Calculated properties

HSE06 ΔSCF on r2SCAN+rVV10 geometries predicts that a surface Hf atom (bonded to 4 O, and to Cl of the adsorbate; 0.5 Å below the adsorbate-free surface's top heavy atom) beside reacted MoO2Cl2 (split into ClMoO2 (on Hf and O) and Cl (on Hf)) on bare (001) surface of monoclinic HfO2 (adsorbed at a surface density of 0.95 × 10¹⁴ per cm²) (remark: its lab check passed, but had no case like this; the surface is metastable, as it has a lower form; its calibration, in a metal, may not carry over; other products may be lower; less sure for a transition metal in a compound) has a Hf 4f7/2 BE (vs. E_vac of the adsorbate-free surface, one-point calibration to experiment) of 22.29 eV.